{"compound": "a-SiO2 (4.1 OH/nm²)", "system": "reaction O-H* + MoO2Cl2 → O-MoO2Cl* + HCl at a full inhibitor layer of butyl(dimethylamino)dimethylsilane (bound by SiMe2(nBu)(NMe2) + H* → SiC6H15* + C2H7N; 2.1 per nm²), less one molecule per cell,, cell footprint 1.45 nm²", "method": "r²SCAN+rVV10", "remark": "one patch of a glass that a learned potential made; the slab has a lower form", "reacting H-Cl distance at the transition state [Å]": 1.42, "reacting Mo-O distance at the transition state [Å]": 2.00, "reacting O-H distance at the transition state [Å]": 1.38, "reacting Mo-Cl distance at the transition state [Å]": 2.78}
{"compound": "a-HfO2 (6.7 OH/nm²)", "system": "reaction O-H* + HfCl4 → O-HfCl3* + HCl at a full inhibitor layer of acetylacetone (enol) (bound by Hacac + OH* → C5H7O2* + H2O; 3.3 per nm²), cell footprint 1.19 nm²", "method": "r²SCAN+rVV10", "remark": "one patch of a glass that a learned potential made", "reacting H-Cl distance at the transition state [Å]": 1.81, "reacting Hf-O distance at the transition state [Å]": 2.05, "reacting O-H distance at the transition state (shortest of 3) [Å]": 1.01, "reacting O-H distance at the transition state (longest of 3) [Å]": 2.82, "reacting Hf-Cl distance at the transition state [Å]": 3.31}
{"compound": "hydroxylated m-ZrO2(-111) with 4.5 × 10¹⁴ bridging OH/cm²", "system": "reaction O-H* + MoO2Cl2 → O-MoO2Cl* + HCl at a full inhibitor layer of bis(dimethylamino)dimethylsilane (bound by SiMe2(NMe2)2 + H* → SiC4H12N* + C2H7N; 2.3 per nm²), cell footprint 1.33 nm²", "method": "r²SCAN+rVV10", "remark": "an unconfirmed saddle; the reference layer relaxed to a lower form", "reacting H-Cl distance at the transition state [Å]": 1.75, "reacting Mo-O distance at the transition state [Å]": 1.95, "reacting O-H distance at the transition state [Å]": 1.07, "reacting Mo-Cl distance at the transition state [Å]": 3.41}
{"compound": "a-Al2O3 (7.2 OH/nm²)", "system": "reaction O-H* + WCl5 → O-WCl4* + HCl at a full inhibitor layer of aniline (bound by aniline + OH* → C6H6N* + H2O; 4.5 per nm²), less one molecule per cell,, cell footprint 1.11 nm²", "method": "r²SCAN+rVV10", "remark": "a surface atom is drawn up, over an unknown barrier; an unconfirmed saddle; one patch of a glass that a learned potential made; the slab has a lower form", "reacting H-Cl distance at the transition state [Å]": 1.44, "reacting W-O distance at the transition state [Å]": 1.99, "reacting O-H distance at the transition state [Å]": 1.38, "reacting W-Cl distance at the transition state [Å]": 3.78}
{"compound": "a-TiO2 (4.1 OH/nm²)", "system": "reaction O-H* + MoO2Cl2 → O-MoO2Cl* + HCl at a full inhibitor layer of 3-hexyne (bound by hexyne + H* → C6H11*; 2.7 per nm²), cell footprint 1.46 nm²", "method": "r²SCAN+rVV10", "remark": "an unconfirmed saddle; one patch of a glass that a learned potential made", "reacting H-Cl distance at the transition state [Å]": 1.41, "reacting Mo-O distance at the transition state [Å]": 2.12, "reacting O-H distance at the transition state [Å]": 1.43, "reacting Mo-Cl distance at the transition state [Å]": 3.59}
{"compound": "a-Ta2O5 (4.7 OH/nm²)", "system": "reaction O-H* + MoO2Cl2 → O-MoO2Cl* + HCl at a full inhibitor layer of butylphosphonic acid (bound by BuPO3H2 + OH* → PC4H10O3* + H2O; 4.7 per nm²), less one molecule per cell,, cell footprint 1.27 nm²", "method": "r²SCAN+rVV10", "remark": "one patch of a glass that a learned potential made; the reference layer relaxed to a lower form; the slab has a lower form", "reacting H-Cl distance at the transition state [Å]": 1.62, "reacting Mo-O distance at the transition state [Å]": 1.96, "reacting O-H distance at the transition state [Å]": 1.18, "reacting Mo-Cl distance at the transition state [Å]": 4.01}
{"compound": "bare Mo(110) surface", "system": "reaction [C6H5N]H* + MoO2Cl2 → [C6H5N]MoO2Cl* + HCl at a full inhibitor layer of aniline (bound by aniline → C6H6N* + ½ H2; 2.6 per nm²), cell footprint 1.54 nm²", "method": "r²SCAN+rVV10", "reacting H-Cl distance at the transition state [Å]": 1.43, "reacting Mo-N distance at the transition state [Å]": 1.98, "reacting N-H distance at the transition state [Å]": 1.59, "reacting Mo-Cl distance at the transition state [Å]": 3.19}